compound  case  theory  B–Cl distance (center to ligand) [Å]  internuclear separation R(B–N) [Å]  angle subtended at B by two Cl atoms [°]  ∠Cl–B–N [°]
gaseous BCl2(NiPr2)⁺  doublet, cation of: dichloro(diisopropylamino)borane  ωB97X-D3(BJ)  1.715  1.504  124  118